Calculated properties

MS-B86bl predicts that CGeSn [#109] (remark: doubtful: it includes the strain energy of another functional's geometry) has a ΔH_f of 0.8 eV per atom. PBEsol gives AsPRu3 [#156] (1 + 1 superlattice) an atomic volume of 14 Å^3/atom.